First-principles data

GaP, substitutional Ta impurity at the Ga site, net charge 0, total spin 1, approximate point group Td
functional: DD-PBE0 on HSE06 geometries
total spin-up minus spin-down population of the Ga atoms: 0.33 electrons
total spin-up minus spin-down population of the P atoms: 0.37 electrons
total spin-up minus spin-down population of the Ta atoms: 1.30 electrons

GaN, Mo interstitial defect, q = +1, S = 1/2, approximately C_3v symmetry
functional: r²SCAN on HSE06 geometries
total spin-up minus spin-down population of the Ga atoms: 0.04 electrons
total spin-up minus spin-down population of the Mo atoms: 0.77 electrons
total spin-up minus spin-down population of the N atoms: 0.19 electrons

MgO (space group Fm-3m), Ga on Mg's site next to Sc on Mg's site, charge +1, spin 1/2, about C2v symmetry
functional: DD-PBE0 on HSE06 geometries
remark: this charge is never the stable one
total spin-up minus spin-down population of the Ga atoms: 0.42 electrons
total spin-up minus spin-down population of the Mg atoms: 0.06 electrons
total spin-up minus spin-down population of the O atoms: 0.52 electrons
total spin-up minus spin-down population of the Sc atoms: 0.00 electrons

InGaZnO4 (space group P2/m, #10), substitutional vanadium impurity at the Ga site, Ga and Zn arranged in rows, 0 charge state, total spin 1, symmetry close to Cs
functional: PBEsol on HSE06 geometries
total spin-up minus spin-down population of the Ga atoms: 0.04 electrons
total spin-up minus spin-down population of the In atoms: 0.04 electrons
total spin-up minus spin-down population of the O atoms: 0.23 electrons
total spin-up minus spin-down population of the V atoms: 1.65 electrons
total spin-up minus spin-down population of the Zn atoms: 0.04 electrons

beta-Ga2O3 (space group C2/m, #12), substitutional Hg impurity at the Ga site, charge +1, spin 1, on the Ga site with 6 O at a mean 2.00 Å, about Cs symmetry
functional: HSE06 hybrid DFT
total spin-up minus spin-down population of the Ga atoms: -0.01 electrons
total spin-up minus spin-down population of the Hg atoms: 0.41 electrons
total spin-up minus spin-down population of the O atoms: 1.60 electrons

HfZrO4 (space group Pc, #7), substitutional Ga impurity at the Hf site neighboring a substitutional La impurity at the Zr site, polar orthorhombic, layer-by-layer Hf/Zr ordering on (001), defect charge -1, total spin 1/2, defect point group ≈ C1
functional: PBEsol on HSE06 geometries
remark: this charge is never the stable one
total spin-up minus spin-down population of the Ga atoms: 0.00 electrons
total spin-up minus spin-down population of the Hf atoms: 0.00 electrons
total spin-up minus spin-down population of the La atoms: 0.02 electrons
total spin-up minus spin-down population of the O atoms: 1.00 electrons
total spin-up minus spin-down population of the Zr atoms: -0.02 electrons

alpha-quartz SiO2 (space group P3221, #154), substitutional Ga impurity at the Si site neighboring a substitutional S impurity at the O site, q = +2, S = 1/2, approximately C1 symmetry
functional: DD-PBE0 on HSE06 geometries
total spin-up minus spin-down population of the Ga atoms: 0.00 electrons
total spin-up minus spin-down population of the O atoms: 0.26 electrons
total spin-up minus spin-down population of the S atoms: 0.74 electrons
total spin-up minus spin-down population of the Si atoms: 0.00 electrons